Formula; Symmetry; Method; Remark; Highest optical phonon frequency at Γ [cm⁻¹]
Ag5Sn2; P4/mmm; MACE-MPA-0 (machine-learned potential); without LO-TO splitting; 139
SrV2Al9; P6/mmm; PET-OMat-S (machine-learned potential); without LO-TO splitting; 373